Computed values

DFT-r2SCAN predicts that Al2IrO6 [P-31m] has a largest atomic moment of 0.87 μB, a magnetisation of 0.00 T and a size of the spin polarisation at Fermi level of 0.0 %.
DFT-r2SCAN gives NaFeAs [P4/nmm] a computed band gap of 0.46 eV.
DFT-PBE predicts that EuPt4B [P6/mmm] has a bulk modulus of 167 GPa.
DFT-r2SCAN gives Ba4Cu3MnO12 [Im-3m] a volume of 12.3 Å³ per atom.